DFT results

We ran DFT (r2SCAN) on Hf4AuN2S in P-6m2 and found that its phonon-induced electrical resistivity parallel to the basal plane at 300 K is 34.35 μΩ-cm, its phonon resistivity ρph parallel to c at T = 300 K is 90.66 μΩ-cm, its λe-ph is 0.463 and its electron mean free path at 300 K is 5.407 nm.
When CaAuSi in P-6m2 (on the lattice of SrAuSi) is calculated with DFT (PBEsol), the phonon-induced electrical resistivity parallel to the basal plane at 300 K is 15.45 μΩ-cm, the phonon resistivity ρph parallel to c at T = 300 K is 57.06 μΩ-cm, the λe-ph is 0.473 and the electron mean free path at 300 K is 7.154 nm.
When Ir3Ru in P4/mmm is calculated with DFT (r2SCAN), the phonon-induced electrical resistivity parallel to the basal plane at 300 K is 6.119 μΩ-cm, the phonon resistivity ρph parallel to c at T = 300 K is 6.761 μΩ-cm, the λe-ph is 0.489 and the electron mean free path at 300 K is 7.076 nm.
We ran DFT (r2SCAN) on ordered WTiGe₁.₅Si₂.₅ in P4mm and found that its phonon-induced electrical resistivity parallel to the basal plane at 300 K is 17.91 μΩ-cm, its phonon resistivity ρph parallel to c at T = 300 K is 24.67 μΩ-cm, its λe-ph is 0.359 and its electron mean free path at 300 K is 9.357 nm.
When MgSc2Pd3 in P4/mmm is calculated with DFT (r2SCAN), the phonon-induced electrical resistivity parallel to the basal plane at 300 K is 11.87 μΩ-cm, the phonon resistivity ρph parallel to c at T = 300 K is 9.991 μΩ-cm, the λe-ph is 0.292 and the electron mean free path at 300 K is 9.259 nm.
We ran DFT (r2SCAN) on TiRuRh2 in P4/mmm (on the lattice of TiRuNi2) and found that its phonon-induced electrical resistivity parallel to the basal plane at 300 K is 12.74 μΩ-cm, its phonon resistivity ρph parallel to c at T = 300 K is 11.04 μΩ-cm, its λe-ph is 0.661 and its electron mean free path at 300 K is 5.749 nm.
We ran DFT (r2SCAN) on MoCu₂ in I4/mmm (remark: doubtful) and found that its phonon-induced electrical resistivity parallel to the basal plane at 300 K is 9.143 μΩ-cm, its phonon resistivity ρph parallel to c at T = 300 K is 21.61 μΩ-cm, its λe-ph is 0.494 and its electron mean free path at 300 K is 6.881 nm.
We ran DFT (PBEsol) on ZrSb₂ in P4/nmm and found that its phonon-induced electrical resistivity parallel to the basal plane at 300 K is 26.54 μΩ-cm, its phonon resistivity ρph parallel to c at T = 300 K is 129.0 μΩ-cm, its λe-ph is 0.546 and its electron mean free path at 300 K is 5.968 nm.
When SrRuZn in P6̄m2 is calculated with DFT (r2SCAN), the phonon-induced electrical resistivity parallel to the basal plane at 300 K is 26.93 μΩ-cm, the phonon resistivity ρph parallel to c at T = 300 K is 19.48 μΩ-cm, the λe-ph is 0.268 and the electron mean free path at 300 K is 7.549 nm.
When Sc2Ge in P4/nmm (on the lattice of Ti2Ge) is calculated with DFT (PBEsol), the phonon-induced electrical resistivity parallel to the basal plane at 300 K is 37.91 μΩ-cm, the phonon resistivity ρph parallel to c at T = 300 K is 59.55 μΩ-cm, the λe-ph is 0.371 and the electron mean free path at 300 K is 5.085 nm.
When SrAl₂H₂ in P3̄m1 is calculated with DFT (PBEsol) (remark: doubtful), the phonon-induced electrical resistivity parallel to the basal plane at 300 K is 25.48 μΩ-cm, the phonon resistivity ρph parallel to c at T = 300 K is 27.80 μΩ-cm, the λe-ph is 0.076 and the electron mean free path at 300 K is 38.87 nm.
When ordered Mg₀.₇₅Cd₀.₁₂₅Zn₀.₁₂₅ in I4/mmm is calculated with DFT (r2SCAN), the phonon-induced electrical resistivity parallel to the basal plane at 300 K is 5.380 μΩ-cm, the phonon resistivity ρph parallel to c at T = 300 K is 5.394 μΩ-cm, the λe-ph is 0.342 and the electron mean free path at 300 K is 17.67 nm.